Calculated properties

formula	space group	system	theory	volume [Å³/atom]
Al2 As2 In1 N1	Imm2	-	SOGGA	19
Cu1 Ge3 Ni1 O8	Cm	-	HSE06	10
Mo6AlGe	Pm-3	-	PET-OMat-S (machine-learned potential)	15
Cs3 F4 Tl1	R3m	biaxially strained by +1% in the (0001) plane	PBEsol	26
Bi3 Ga2 In1	I-4m2	-	SG4	34
Cd1 Mg4 S6 Zn1	C2/m	-	WC	18
Al1 Ca3 O1	Pm-3m	+0.5% strain applied along the [110] axis	MACE-MPA-0 (machine-learned potential)	23
Ba1 Bi2 Hf1	R-3m	-	PBEsol	33